Computed values

[r2SCAN+rVV10] wurtzite ZnO with 25% Ca on the cation sublattice, (0001) film, in-plane biaxial strain +1%, a single quasi-random Zn₃₆Ca₁₂O₄₈ configuration: effective coordination number of Zn = 4.0, mean bond length of Zn = 1.984 Å, effective coordination number of Ca = 4.2, mean bond length of Ca = 2.232 Å, effective coordination number of O = 3.7, mean bond length of O = 2.018 Å
[r2SCAN+rVV10] sphalerite-type ZnO with Li and Ga occupying 8.33% and 8.33% of the cation sublattice, respectively, no applied stress, one SQS realization with cell contents Zn₄₀Li₄Ga₄O₄₈: effective coordination number of Zn = 3.9, mean bond length of Zn = 1.962 Å, effective coordination number of Ga = 4.0, mean bond length of Ga = 1.860 Å, effective coordination number of Li = 3.9, mean bond length of Li = 1.948 Å
[r2SCAN+rVV10] zinc-doped tetragonal Hf₀.₅Zr₀.₅O₂ (space group P42/nmc) with Zn on 3.12% of its cation sites and compensating vacancies on 1.56% of its O sites, epitaxially strained to the (001) plane of the polar phase at 0% biaxial strain, in its own lowest-energy orientation, single Zr₁₆Hf₁₅ZnO₆₃ SQS: effective coordination number of Zn = 3.6, mean bond length of Zn = 1.963 Å, effective coordination number of Hf = 6.3, mean bond length of Hf = 2.124 Å, effective coordination number of Zr = 6.5, mean bond length of Zr = 2.146 Å
[r2SCAN+rVV10] zb-ZnO:Be with Be on 4.17% of cation sites, no applied stress, one SQS realization with cell contents Zn₄₆Be₂O₄₈: effective coordination number of Zn = 4.0, mean bond length of Zn = 1.964 Å, effective coordination number of Be = 4.0, mean bond length of Be = 1.686 Å, effective coordination number of O = 3.9, mean bond length of O = 1.942 Å
[r2SCAN+rVV10] wurtzite ZnO with 16.7% Mg on the cation sublattice, no applied stress, one SQS realization with cell contents Zn₄₀Mg₈O₄₈: effective coordination number of Zn = 4.0, mean bond length of Zn = 1.969 Å, effective coordination number of Mg = 4.0, mean bond length of Mg = 1.959 Å, effective coordination number of O = 4.0, mean bond length of O = 1.967 Å
[r2SCAN+rVV10] Mg-doped wurtzite ZnO (50% of cations replaced), dopants in full columns along [0001], fully relaxed Zn₂₄Mg₂₄O₄₈ supercell: effective coordination number of Zn = 4.0, mean bond length of Zn = 1.973 Å, effective coordination number of Mg = 4.0, mean bond length of Mg = 1.963 Å, effective coordination number of O = 4.0, mean bond length of O = 1.968 Å
[r2SCAN+rVV10] NaCl-type ZnO with Be substituting 8.33% of the cations, no applied stress, one SQS realization with cell contents Zn₄₄Be₄O₄₈: effective coordination number of Zn = 5.8, mean bond length of Zn = 2.117 Å, effective coordination number of Be = 3.0, mean bond length of Be = 1.598 Å, effective coordination number of O = 4.6, mean bond length of O = 1.990 Å
[r2SCAN+rVV10] wurtzite-structure Zn₀.₆₇Mg₀.₃₃O with 4.17% cation-site occupancy by yttrium and 2.08% charge-compensating metal-site vacancies, no applied stress, one SQS realization with cell contents Zn₂₉Mg₁₆Y₂O₄₈: effective coordination number of Zn = 4.0, mean bond length of Zn = 1.972 Å, effective coordination number of Mg = 4.0, mean bond length of Mg = 1.969 Å, effective coordination number of Y = 4.3, mean bond length of Y = 2.172 Å
[r2SCAN+rVV10] wurtzite-structure Zn₀.₆₇Mg₀.₃₃O with 12.5% cation-site occupancy by lanthanum and 6.25% charge-compensating metal-site vacancies, no applied stress, one SQS realization with cell contents Zn₂₃Mg₁₆La₆O₄₈: effective coordination number of Zn = 4.0, mean bond length of Zn = 1.974 Å, effective coordination number of Mg = 4.2, mean bond length of Mg = 1.992 Å, effective coordination number of La = 4.6, mean bond length of La = 2.350 Å
[r2SCAN+rVV10] h-BN-like layered hexagonal ZnO (layers held flat), +1% biaxial strain relative to the wurtzite phase's (0001) plane: effective coordination number of Zn = 3.3, mean bond length of Zn = 1.899 Å, effective coordination number of O = 3.3, mean bond length of O = 1.899 Å
[r2SCAN+rVV10] defective WZ Zn₀.₆₇Mg₀.₃₃O with an uncompensated vacancy fraction of 2.08% on the O sublattice, no applied stress, one SQS realization with cell contents Zn₃₂Mg₁₆O₄₇: effective coordination number of Zn = 3.9, mean bond length of Zn = 1.972 Å, effective coordination number of Mg = 4.0, mean bond length of Mg = 1.959 Å, effective coordination number of O = 4.0, mean bond length of O = 1.967 Å
[r2SCAN+rVV10] h-BN-like ZnO with 33.3% Sr substitution on the cation sublattice, layers constrained to be planar, no applied stress, one SQS realization with cell contents Zn₃₂Sr₁₆O₄₈: effective coordination number of Zn = 3.7, mean bond length of Zn = 1.998 Å, effective coordination number of Sr = 4.8, mean bond length of Sr = 2.404 Å, effective coordination number of O = 3.1, mean bond length of O = 2.045 Å
[r2SCAN+rVV10] wurtzite ZnO with 25% Cd on the cation sublattice, (0001) film, in-plane biaxial strain +1%, a single quasi-random Zn₃₆Cd₁₂O₄₈ configuration: effective coordination number of Zn = 4.0, mean bond length of Zn = 1.979 Å, effective coordination number of Cd = 4.0, mean bond length of Cd = 2.184 Å, effective coordination number of O = 3.8, mean bond length of O = 2.010 Å
[r2SCAN+rVV10] wz-Al₀.₇₅Sc₀.₂₅N:Zn,Hf with 4.17% Zn and 4.17% Hf as percentages of all cation sites, no applied stress, one SQS realization with cell contents Al₃₂Sc₁₂Hf₂Zn₂N₄₈: effective coordination number of Zn = 3.9, mean bond length of Zn = 2.044 Å, effective coordination number of N = 3.8, mean bond length of N = 1.942 Å
[r2SCAN+rVV10] wurtzite ZnS with Ca on 16.7% of the cation sites, stress-free, one quasi-random Zn40Ca8S48 cell: effective coordination number of Zn = 4.0, mean bond length of Zn = 2.341 Å, effective coordination number of Ca = 4.1, mean bond length of Ca = 2.669 Å, effective coordination number of S = 3.7, mean bond length of S = 2.364 Å
[r2SCAN+rVV10] h-BN-like ZnO with 41.7% Mg substitution on the cation sublattice, layers constrained to be planar, no applied stress, one SQS realization with cell contents Zn₂₈Mg₂₀O₄₈: effective coordination number of Zn = 4.7, mean bond length of Zn = 2.039 Å, effective coordination number of Mg = 4.8, mean bond length of Mg = 2.030 Å, effective coordination number of O = 4.7, mean bond length of O = 2.035 Å
[r2SCAN+rVV10] wurtzite-structure ZnO with 8.33% cation-site occupancy by gallium and 4.17% charge-compensating metal-site vacancies, no applied stress, one SQS realization with cell contents Zn₄₂Ga₄O₄₈: effective coordination number of Zn = 4.0, mean bond length of Zn = 1.964 Å, effective coordination number of Ga = 3.9, mean bond length of Ga = 1.854 Å, effective coordination number of O = 3.8, mean bond length of O = 1.951 Å
[r2SCAN+rVV10] cubic zinc-blende ZnO with In substituted on 4.17% of the cation sites and 2.08% of the cation sites left vacant for charge compensation, no applied stress, one SQS realization with cell contents Zn₄₅In₂O₄₈: effective coordination number of Zn = 4.0, mean bond length of Zn = 1.965 Å, effective coordination number of In = 3.9, mean bond length of In = 2.056 Å, effective coordination number of O = 3.9, mean bond length of O = 1.969 Å
[r2SCAN+rVV10] zb-ZnO:Be with Be on 16.7% of cation sites, no applied stress, one SQS realization with cell contents Zn₄₀Be₈O₄₈: effective coordination number of Zn = 4.0, mean bond length of Zn = 1.961 Å, effective coordination number of Be = 4.0, mean bond length of Be = 1.685 Å, effective coordination number of O = 3.6, mean bond length of O = 1.880 Å
[r2SCAN+rVV10] anatase TiO₂ co-doped with 1 Zn substituting for Ti and 2 interstitial H per 8 formula units, most stable configuration found, fully relaxed cell, P1 symmetry (remark: not checked against measurements): effective coordination number of Zn = 6, largest displacement of Zn from its ideal site = 0.04 Å, largest displacement of O from its ideal site = 0.59 Å, mean bond length of H = 0.989 Å, shortest bond of H = 0.989 Å, effective coordination number of H = 1
[r2SCAN+rVV10] zinc and molybdenum co-doped ZrO₂, monoclinic P21/c polymorph, 3.12% and 3.12% of cation sites respectively, no applied stress, one SQS realization with cell contents Zr₃₀ZnMoO₆₄: effective coordination number of Zn = 5.6, mean bond length of Zn = 2.131 Å, effective coordination number of Zr = 6.7, mean bond length of Zr = 2.139 Å, effective coordination number of Mo = 5.9, mean bond length of Mo = 1.956 Å
[r2SCAN+rVV10] wz-Al₀.₆₇Sc₀.₃₃N:Zn,Hf with 8.33% Zn and 8.33% Hf as percentages of all cation sites, no applied stress, one SQS realization with cell contents Al₂₄Sc₁₆Hf₄Zn₄N₄₈: effective coordination number of Zn = 3.9, mean bond length of Zn = 2.056 Å, effective coordination number of N = 3.8, mean bond length of N = 1.972 Å
[r2SCAN+rVV10] wurtzite ZnS with 25% Cd on the cation sublattice, no applied stress, one SQS realization with cell contents Zn₃₆Cd₁₂S₄₈: effective coordination number of Zn = 4.0, mean bond length of Zn = 2.336 Å, effective coordination number of Cd = 4.0, mean bond length of Cd = 2.510 Å, effective coordination number of S = 3.9, mean bond length of S = 2.367 Å
[r2SCAN+rVV10] zinc blende ZnO with Li on 25% of the cation sites and Sc on 25% of the cation sites, stress-free, one quasi-random Zn24Li12Sc12O48 cell: effective coordination number of Zn = 3.8, mean bond length of Zn = 1.962 Å, effective coordination number of Sc = 3.9, mean bond length of Sc = 1.981 Å, effective coordination number of Li = 3.7, mean bond length of Li = 1.961 Å